Computed values

According to GW (G0W0 from r2SCAN), ScNbCo$_{2}$Sb$_{2}$ [Pmn2$_{1}$, orthorhombic] has a calculated band-gap energy of 1.27 eV.

At the HSE level, the (100) surface of ZrIn2Al [I4/mmm] (10.3 Å film) shows a calculated band-gap energy of 0.00 eV.

At the r2SCAN-L level, the (010) face of HfO$_{2}$ [Pmn2$_{1}$, orthorhombic] (10.2 Å slab) shows a calculated band-gap energy of 3.95 eV. In experiments on bulk HfO2 (monoclinic, P21/c), the band gap is 6.0 eV (approximate).

At the HSEsol level, the (11$\bar{2}$0) face of LiNbO3-type MgSnO$_{3}$ (5.3 Å slab) shows a calculated band-gap energy of 2.96 eV. Measurements on MgSnO3 (phase not stated) find an optical gap of 3.38 eV (film, direct allowed, spray-deposited from 1:1 Mg:Sn solution, annealed at 500 C, Tauc plot).

At the revTPSS level, Mg$_{4}$Ti$_{2}$SiGeN$_{8}$ [Pm, monoclinic] shows a calculated band-gap energy of 2.60 eV.

According to HSE, the (11$\bar{2}$0) face of NiAs-type BaO (15.0 Å slab) has a calculated band-gap energy of 2.04 eV. Experimentally, bulk BaO (Fm-3m) has a band gap of 4.2 eV (single crystal).

According to HSE, the (001) surface of LaZr8 [I4/mmm] (4.5 Å film) has a calculated band-gap energy of 0.00 eV.

At the HISS level, the (010) surface of InGaAl2N4 [C2/m] (7.5 Å film) shows a calculated band-gap energy of 1.02 eV.

According to HSE12+SOC, the (100) face of CdTe [P4$_{2}$/mnm, tetragonal] (11.9 Å slab) has a calculated band-gap energy of 2.14 eV. In experiments on bulk CdTe (cubic, F-43m), the band gap is 1.44 eV (direct).

According to HSEsol, the (100) face of Hf$_{2}$CoGe$_{2}$ [P4/mbm, tetragonal] (6.2 Å slab) has a calculated band-gap energy of 0.00 eV.

According to HSE, La$_{2}$BiSbO$_{8}$ [I$\bar{4}$, tetragonal] has a calculated band-gap energy of 3.38 eV.

According to HSE, WAgCu [I4mm, tetragonal] has a calculated band-gap energy of 0.00 eV.

According to SG4, a thin (110)-oriented layer of VPd$_{2}$Cu (film thickness ~8 Å) has a calculated band-gap energy of 0.00 eV.

According to HSE, Ir$_{4}$Bi$_{3}$SbSe$_{4}$ [R3, rhombohedral] has a calculated band-gap energy of 1.31 eV.

According to HSE, the (10$\bar{1}$0) face of Zr$_{6}$Al$_{2}$P [P$\bar{6}$2m, hexagonal] (13.0 Å slab) has a calculated band-gap energy of 0.00 eV.

At the HISS level, a sheet of hafnium titanium tin sulfide HfTiSnS₆ [Cm, No. 8] (2 layers) shows a calculated band-gap energy of 1.87 eV.

At the vdW-DF2 level, the (11$\bar{2}$0) face of Cd$_{2}$ZnS$_{2}$Te [P3m1, trigonal] (6.2 Å slab) shows a calculated band-gap energy of 1.34 eV.

According to HSE, the (010) surface of SrCa4O5 [C2/m] (6.8 Å film) has a calculated band-gap energy of 3.27 eV.

According to HSE, Ca$_{3}$RhGa$_{3}$Ge$_{2}$ [P$\bar{6}$2m, hexagonal] has a calculated band-gap energy of 0.00 eV.

According to HSE, the (010) face of ZrTiNbN$_{3}$ [C2/c, monoclinic] (14.0 Å slab) has a calculated band-gap energy of 0.00 eV.

At the HSE level, a freestanding sheet of NiV$_{2}$F$_{12}$ [P$\bar{1}$, triclinic] (2-layer slab) shows a calculated band-gap energy of 3.30 eV.

At the optB88-vdW level, BaZn$_{2}$AsSb [P4/nmm, tetragonal] shows a calculated band-gap energy of 0.00 eV.

According to HSE, a thin (110)-oriented layer of RuCo$_{2}$Al (film thickness ~8 Å) has a calculated band-gap energy of 0.00 eV.

At the HSE level, LaNi$_{9}$In$_{2}$ [P4/mbm, tetragonal] shows a calculated band-gap energy of 0.00 eV.